{"compound": "palladium adatom on copper (111)", "method": "RPBE", "remark": "the same calculation in r2SCAN+rVV10 missed its lab check on barriers", "hopping diffusion barrier in the easiest direction [eV]": 0.039}
{"compound": "baddeleyite-type HfO₂", "system": "B at an interstitial site (Bᵢ), net spin 1 μB at charge +2 and 0 μB at charge +1, in a metastable form at charge +2", "method": "r2SCAN + one-dimensional multiphonon theory with HSE06 coupling", "remark": "one charge is never the lowest (negative U); the host also self-traps holes; such values missed their lab check badly, and real capture can be far faster", "direct multiphonon capture cross-section at 300 K (hole capture at charge +1) [cm²]": 1.2e-19}